Compound, Symmetry, System, observed, Functional, Shear modulus [GPa], Young's modulus [GPa]
tetragonal lithium silver tantalum telluride (Li5AgTa2Te8), "I-4m2, #119", -, -, r²SCAN, 5, 12
Sr3GeS2, C2/m, -, -, r²SCAN+rVV10, 28, 70
orthorhombic lutetium scandium oxide (Lu2ScO3), "Pmmn, #59", -, -, r²SCAN, 58, 152
orthorhombic SiB4O8, "Pba2, #32", -, -, r²SCAN, 148, 355
rhombohedral Cu3BO3, "R-3c, #167", -, -, r²SCAN+U, 23, 64
rhombohedral niobium molybdenum carbide (NbMo2C2), "R-3m, #166", -, -, r²SCAN, 121, 318
orthorhombic ordered W0.5Mo0.5S2, "Pmma, #51", -, -, r²SCAN+rVV10, 41, 100
tetragonal InPCl8, "I-4, #82", -, -, r²SCAN+rVV10, 4, 11
cubic Ti3TaFe8AlSi3, "Pm-3m, #221", -, -, r²SCAN, 166, 406
anti-rutile Ti2N, -, -, -, r²SCAN, 123, 310
cubic lutetium gallium oxide (Lu3Ga5O12), "Ia-3d, #230", -, -, r²SCAN, 92, 237
rhombohedral cobalt nickel silicide (CoNi3Si8), "R-3m, #166", -, -, r²SCAN, 78, 203
orthorhombic Ba3Zn2Ga4 intermetallic, "Cmmm, #65", -, -, r²SCAN, 19, 49
trigonal Zr7B10S2, "P-3m1, #164", -, -, r²SCAN, 191, 442
monoclinic thulium sulfide (Tm5S7), "C2/m, #12", -, -, r²SCAN+rVV10, 47, 121
CdAl4P4S, I-4, -, -, r²SCAN, 41, 106
orthorhombic mercury vanadium oxide (HgV2O6), "Cmce, #64", -, -, r²SCAN+D4, 20, 50
monoclinic scandium titanium nitride (Sc7Ti4N12), "C2/m, #12", -, -, r²SCAN, 166, 395
LuBi3O6, Ia-3, -, -, r²SCAN, 11, 31
zinc-blende CoN, -, -, -, r²SCAN+rVV10, 54, 150
HoNb3O6, Cm, no spin, -, r²SCAN, 109, 271
pyrite-type PtP2, -, without spin polarization, -, r²SCAN, 133, 324
tetragonal copper mercury oxide (Cu2HgO2), "P4_12_12, #92", -, -, r²SCAN+U, 13, 37
orthorhombic perovskite SrHfO3, "Pnma, #62", -, "shear modulus = 87.9 GPa (orthorhombic perovskite, ceramic, 298 K, 91% dense, ultrasonic pulse-echo), Young's modulus = 194 GPa (perovskite)", r²SCAN, 97, 243
hexagonal Ti5In3 intermetallic, "P6_3/mcm, #193", -, -, r²SCAN, 52, 132
cubic TiTa3Re4 intermetallic, "Im-3m, #229", -, -, r²SCAN, 137, 354
Lu2HfN3, P-3m1, -, -, r²SCAN, 172, 408
orthorhombic Pb7Sb2F20, "Imm2, #44", -, -, r²SCAN+rVV10, 22, 58
orthorhombic VOF, "Pnma, #62", -, -, r²SCAN+U, 50, 131
In2SnO5, Cmcm, -, -, r²SCAN, 54, 147
Ti11Fe25Ge12, P4/mmm, -, -, r²SCAN, 143, 357
orthorhombic vanadium fluoride (VF2), "Pnma, #62", -, -, r²SCAN+U, 20, 54